When an O atom (in C4H12NO3Si; bonded to 2 O) of the adsorbed product of the step O-SiH2(NEt2)* + O3 → O-SiH(NEt2)(OOOH)* (earlier: SiH2(NEt2)2 binds at O-H and loses NEt2 as HNEt2) on OH-terminated α-cristobalite SiO2(101) bearing 4.9 single Si–OH groups per square nanometer (coverage 0.61 per nm²) is calculated with r²SCAN+rVV10 (remark: the product may have lower forms), the shortest bond length O-O is 1.40 Å, the longest bond length O-O is 1.48 Å and the height above the adsorbate-free surface's top heavy atom is 1.6 Å.